Simulation summary

With DFT (r2SCAN), we obtain for an In atom (bonded to 5 O; to 6 O without the defect; 2.51 Å from the defect) at an O vacancy (charge +2; the missing O was bonded to 2 In and 2 Ga; nearest metals Ga at 2.0 Å, Ga at 2.1 Å, In at 2.4 Å, In at 2.5 Å and Ga at 3.2 Å) in a-In-Ga-O (cation ratio In:Ga = 1:1) (remark: not checked against measurements; a learned potential made the glass; without the cell's charged background, about 0.2 eV higher per unit of positive charge; with the core hole its sign may differ) an initial-state ΔBE(In 1s) vs. the In mean in the defect-free film of -0.12 eV and an initial-state ΔBE(In 1s) vs. the same atom without the defect of 0.26 eV. With rev-vdW-DF2//r2SCAN+rVV10, we obtain for the reaction Ag* + CO(g) → Ag(CO)* at a top Ag atom (originally bonded to 4 Cl) on AgCl(100) (1.81 nm² cell) (remark: not checked against measurements; the whole slab distorted, so it may not be the real surface) a ligand-uptake reaction energy of -0.38 eV. With rev-vdW-DF2//r2SCAN+rVV10, we obtain for the reaction MoCl5 → MoCl4* + Cl* (dissociative adsorption) on unpassivated monoclinic HfO₂(1̄11) surface (1.31 nm² simulation cell) (remark: r2SCAN+rVV10 missed its lab check on barriers; the product has a lower form) a reverse barrier of 0.46 eV. Calculations on the surface reaction SiH₄* → SiH₃* + H* on silicon-terminated CoSi₂(111) precovered with 6.3 CH₂CHCH₂/nm² (periodic surface cell of 1.12 square nanometres) with r2SCAN+rVV10//rev-vdW-DF2 (remark: the same calculation in rev-vdW-DF2 missed its lab check on clean surfaces' barriers; the surface itself rearranges; the barrier may be too high, as the path starts above the reactants' lowest state; the layer rearranges into a higher form than its reference, and a lower one may exist; the search may have missed a lower arrangement of the layer; the barrier may be too low, as DFT didn't follow the whole path) yield a forward barrier Ea,fwd, referenced to the adsorbed reactant of 2.46 eV. Calculations on the gas-phase ion-pair formation e⁻ + MnCp(CO)2(NCMe) → MnCp(CO)(NCMe)⁻ (rearranged) + CO⁺ + e⁻ (NCMe: acetonitrile) with PBE0-D3(BJ)//ωB97X-D3(BJ) (remark: not checked against measurements; the double hybrid and the other functionals disagree; a ground state's spin is unsure) yield a 0 K thermochemical threshold energy of 14.45 eV. With rev-vdW-DF2, we obtain for MoF₆(g) + (21/2) SiH₂Cl₂(g) ⟶ MoSi₂(s) + (3/2) SiF₄(g) + 7 SiHCl₃(g) + 7 H₂(g) (remark: this method missed its lab check, putting depositions too far uphill) an electronic contribution to the reaction energy of -8.34 eV, a reaction free energy at 200 °C with each gas at 1 bar of -10.02 eV, a reaction free energy at 300 °C with each gas at 1 bar of -10.32 eV and a reaction free energy at 400 °C with each gas at 1 bar of -10.64 eV. Calculations on the product complex of the gas-phase protolysis HfH2F2 + H2 → HfH3F + HF (singlet) with ωB97X-D3(BJ) yield an entropy change from the isolated reactants at 298 K and 1 bar of -92.4 J/(mol K) and a total Hirshfeld charge of the reactant 1 fragment of -0.05 e. With harmonic transition-state theory on rev-vdW-DF2, we obtain for the reaction CH3OH* → CH2OH* + H* on Ru(0001) precovered with 0.6 cymene per nm² (1.59 nm² cell, cymene: p-cymene) (remark: this method missed its lab check on clean surfaces' barriers) a 200 °C forward rate constant, log10(k/s⁻¹) of 6.5, a 300 °C forward rate constant, log10(k/s⁻¹) of 7.5, a 400 °C forward rate constant, log10(k/s⁻¹) of 8.2 and a log10 of the reverse rate constant in s⁻¹ at 300 °C, per site at unit coverages of 5.1.